r²SCAN+rVV10 predicts that an m-ZrO<sub>2</sub> (001) slab in vacuum (P21/c, 6 cation layers) (2×1 supercell, non-passivated, 2 Y_Zr and 1 V_O in each 54 Å² cell, dopants placed in the outermost cation layer) (remark: not checked against measurements) has a ⟨ECoN⟩ of Y of 4.6, an average nearest-neighbor bond length of Y of 2.213 Å, a mean Bader charge q<sub>B</sub> of yttrium of 2.20 e, a min. Y–Y pair distance of 4.14 Å, a smallest separation between yttrium and a vacant oxygen site of 2.39 Å and a bond-vector change averaged over bonds far from the dopants of 0.05 Å. r²SCAN+rVV10 gives an m-HfO<sub>2</sub> (111) slab in vacuum (P21/c, 6 cation layers) (2 Hf of the outermost cation layer replaced by Y, with 1 O vacancy, per 49 Å² cell, no adsorbates) (remark: not checked against measurements) a ⟨ECoN⟩ of Y of 5.4, an average nearest-neighbor bond length of Y of 2.285 Å, a mean Bader charge q<sub>B</sub> of yttrium of 2.25 e, a min. Y–Y pair distance of 3.63 Å, a smallest separation between yttrium and a vacant oxygen site of 1.94 Å and a bond-vector change averaged over bonds far from the dopants of 0.01 Å.